[DFT-HSE06] In4Bi (P-3m1, No. 164), ε_[1-100] = +0.8%, uniaxial: average DOS within approximately ±0.2 eV of the Fermi level = 0.377 states/eV per atom, E(ε) − E(0) = 0.156 meV/atom, σ_uniaxial (tensile > 0) = 0.294 GPa
[PET-OMat-S (machine-learned potential)] Hf3VP4 (P3m1, No. 156) (remark: without LO-TO splitting): highest Γ-point phonon frequency = 387 cm-1
[DFT (LDA)] Zr2Sn (I4/mcm): volume per atom = 21.6 Å³/atom
[DFT-PBEsol] NbRuSi (P-6m2, No. 187), +2% equibiaxial strain in (10-10) (remark: without LO-TO splitting): highest Γ-point phonon frequency = 377 cm-1
[DFT (LDA)] InAl3P2Sb2 (Cm): volume per atom = 25.2 Å³/atom
[PET-OMAD-S (machine-learned potential)] NiAlGe (F-43m, No. 216), at 4 GPa: volume per atom = 14.0 Å³/atom
[DFT-HSE06] Sc3FeRh2 (P4/mmm, No. 123) (remark: doubtful; without LO-TO splitting): highest Γ-point phonon frequency = 313 cm-1
[SevenNet-0 (machine-learned potential)] K2Ag2ThS4 (C2/m), +1.6% uniaxial strain along [100]: E(ε) − E(0) = 1.045 meV/atom, σ_uniaxial (tensile > 0) = 0.812 GPa
[DFT-HSE06] Ca2S3O3 (C2): formation energy = -1.46 eV/atom
[DFT-PBEsol] Ga4Al2AsP5 (Cm, No. 8): directionally averaged hole effective mass (harmonic mean) = 0.300 m₀, Voigt–Reuss–Hill shear modulus = 47.66 GPa, Hill-averaged Young's modulus = 119.9 GPa, largest normal-mode wavenumber at the simulation cell's Brillouin-zone center = 437.7 cm-1, energy relative to the composition-weighted average of Ga2AlP3 and Ga2AlAs3 in their Cmc21 forms = 5.447 meV/atom, Poisson's ratio (Voigt–Reuss–Hill average) = 0.258
[EAM (force field)] PdAu5 (Cmmm, No. 65), lattice fixed to that of NiAu5: lowest zone-centre optic mode frequency (negative when imaginary) = 77.58 cm-1
[DFT-r2SCAN] InMnSn (P4/nmm, No. 129): average DOS within approximately ±0.4 eV of the Fermi level = 0.405 states/eV per atom, spin polarisation of the electronic states near the Fermi level = -28.45 %, maximum atom-resolved spin moment = 3.959 Bohr magnetons